Simulation summary

the (001) Ag2ZnF5 surface (Cmcm) (d_slab = 5.3 Å) was studied in DFT-PBEsol, where its density of states within about 0.2 eV of the Fermi energy equals 0.673 states/eV per atom. Within TM, YPtPdIn (F-43m) is found to have a density of states within about 0.2 eV of the Fermi energy of 0.484 states/eV per atom and an average Fermi velocity of 6.980 10⁵ m/s. Within OFR2, the (101) MgLa2Co2 surface (P4/mbm) (d_slab = 8.7 Å) is found to have a density of states within about 0.2 eV of the Fermi energy of 0.846 states/eV per atom. the (010) Ca3Pd4Sn2 surface (C2/m) (d_slab = 6.8 Å) was studied in HISS (remark: doubtful), where its density of states within about 0.2 eV of the Fermi energy equals 0.485 states/eV per atom. Within DFT-r2SCAN, a (100) film of IrPTe (ca. 10 Å thick, in the ordered crystal's own setting, outermost Te sites occupied by S) is found to have a density of states within about 0.2 eV of the Fermi energy of 0.362 states/eV per atom. Within r2SCAN+D3(BJ)-ATM, the (110) Rh4Pt5 surface (I4/mmm) (d_slab = 11.6 Å) is found to have a density of states within about 0.2 eV of the Fermi energy of 1.805 states/eV per atom. A sheet of NbSn2S6 (P-31m) (1L) was studied in r2SCAN+D3(BJ), where its density of states within about 0.2 eV of the Fermi energy equals 0.226 states/eV per atom. the (100) PtNi8 surface (I4/mmm) (d_slab = 11.2 Å) was studied in DFT-r2SCAN, where its density of states within about 0.2 eV of the Fermi energy equals 1.076 states/eV per atom, its spin polarization near EF equals -70.98 % and its maximum atom-resolved spin moment equals 0.972 μ_B.